Calculated properties

crystal	symmetry	method	remark	result	measured
tetragonal TiAl3	No. 139	r2SCAN	metallic, and in good metals electrons carry most of the heat	electronic thermal conductivity from the Wiedemann–Franz law at 300 K 53 W/m-K; Pugh's ductility index (B/G) 1.21; longitudinal wave velocity 8.43 km/s; shear-wave speed cs 5.29 km/s; Debye sound velocity vD 5.82 km/s; Debye temperature θD 694 K; minimum lattice thermal conductivity κ_min 1.7 W/m-K	-
CsCl-type EuSe	-	r2SCAN+rVV10	-	incompressibility 54 GPa	EuSe (Fm-3m): bulk modulus = 52 GPa (298 K)